{"compound": "BaAuO2", "space_group": "C2/m", "method": "r2SCAN, without spin-orbit coupling, over all directions", "electron effective mass m* [m_0]": 1.66}
{"compound": "Th(NO3)2(OH)2·2H2O", "space_group": "C2/c", "method": "HSE06 with spin-orbit coupling where it matters, over all directions", "electron effective mass m* [m_0]": 4.30}
{"compound": "NaTbSe2", "space_group": "I41/amd", "method": "DFT (r2SCAN)", "electron effective mass m* [m_0]": 0.37}
{"compound": "MgTeO4", "space_group": "P21/c", "method": "r2SCAN, without spin-orbit coupling, over all directions", "electron effective mass m* [m_0]": 0.46}
{"compound": "Na2ZnPtO4", "space_group": "P2/c", "method": "DFT (r2SCAN)", "electron effective mass m* [m_0]": 1.53}
{"compound": "ordered Cd0.75Zn0.25Se", "space_group": "P-43m", "method": "r2SCAN+rVV10, without spin-orbit coupling, over all directions", "electron effective mass m* [m_0]": 0.11}
{"compound": "BiTaO4", "space_group": "Pnna", "method": "HSE06 with spin-orbit coupling where it matters, over all directions", "electron effective mass m* [m_0]": 1.53}
{"compound": "Ba2SrUO6", "space_group": "Fm-3m", "method": "HSE06 with spin-orbit coupling where it matters, over all directions", "remark": "or more", "electron effective mass m* [m_0]": 50.00}
{"compound": "Li2CdGeO4", "space_group": "Pmn2_1", "method": "r2SCAN+rVV10, without spin-orbit coupling, over all directions", "electron effective mass m* [m_0]": 0.37}
{"compound": "Cd2Al2O5", "space_group": "R3m", "method": "HSE06 with spin-orbit coupling where it matters, over all directions", "electron effective mass m* [m_0]": 0.33}
{"compound": "Li2CdGeS4", "space_group": "Pmn2_1", "method": "r2SCAN+rVV10, without spin-orbit coupling, over all directions", "electron effective mass m* [m_0]": 0.30}
{"compound": "kyanite (Al2SiO5)", "method": "r2SCAN, without spin-orbit coupling, over all directions", "electron effective mass m* [m_0]": 0.42}